DFT results

HSE06 (relaxed in HSE06) gives low-density a-InGaZnO4 (4.75 g/cm³) with interstitial O (at a site where it rests at charge 0 as a peroxide ion, with O bonded to Ga at 1.90 Å, In at 2.28 Å, and O bonded to Zn at 2.15 Å, In at 2.25 Å, In at 2.26 Å) (remark: a learned potential made the glass; not checked against measurements, and a related check on crystals missed; one site in one model; includes a lasting rearrangement of the glass) a charge-state transition level (−/2−) under the CBM of 1.54 eV, a charge-state transition level (0/2−) referenced to the VBM of 1.49 eV and a charge-state transition level (−/2−) referenced to the VBM of 1.10 eV.